According to r2SCAN+rVV10, PtTeI₂ in P2₁/m, No. 11 has a volume of 30.5 Å³ per atom.
According to r2SCAN+rVV10, Dy₃SnSe₂ in Immm, No. 71 (remark: 4f moments left out) has a magnetic moment of 0.00 μB per atom.